Calculated properties

1. LaSb3 [Pm-3m]: DFT-PBE enthalpy of formation -0.61 eV atom⁻¹
2. C3H [P63/mcm]: DFT-r2SCAN enthalpy of formation 0.06 eV atom⁻¹